Calculated properties

Compound & Case & Functional & Remark & Result \\
\hline
bare TiSi₂ (C54) (001) & tetrakis(dimethylamido)hafnium adsorbed on a full inhibitor layer of butanethiol (bound by BuSH → C4H9S* + H*; 5.1 per nm²), 1.57 nm² surface unit cell & r2SCAN+rVV10 & the slab has a lower form & shortest distance from the molecule's Hf to an inhibitor's H 3.16 Å; height of the precursor's Hf above the undisturbed layer's top heavy atom 3.0 Å; net Bader charge of the adsorbed molecule 0.02 e \\
free pair of neutral krypton and rhodium atoms & lowest-lying state found, rV(r)/(Z_1Z_2) in atomic units & scalar-relativistic r2SCAN & not checked against measurements & screening function (2.2 Å apart) 5.48e-05; screening function (2.4 Å apart) 2.58e-05; screening function (2.6 Å apart) 1.87e-05; screening function (2.8 Å apart) 4.09e-06; screening function (3 Å apart) -2.16e-06 \\